{"compound": "CuInZrS₃", "space_group": "Cmcm, No. 63", "method": "r2SCAN", "distance to the next valence band [eV]": 0.16}
{"compound": "Cu₃Ga₂(SeO₃)₆", "space_group": "P2₁/c, No. 14", "method": "r2SCAN", "elastic constant (C46) [GPa]": -1.3}
{"compound": "Ba₂SrPd₄Sn₃", "space_group": "P-4m2, No. 115", "method": "r2SCAN", "mean Bader charge (Ba) [e]": 1.27, "mean Bader charge (Sr) [e]": 1.27, "mean Bader charge (Pd) [e]": -0.90, "mean Bader charge (Sn) [e]": -0.08}
{"compound": "Pd6InAl", "space_group": "P4/mmm", "method": "r2SCAN", "volume [Å³ per atom]": 15.3}